Simulation summary

PdAl5 (space group I4/mcm), Cd substituting for Al (9-fold site), 1 in 40 by BEEF-vdW -> density of electronic states g(E) within roughly 0.4 eV on either side of the Fermi level 0.300 states/eV per atom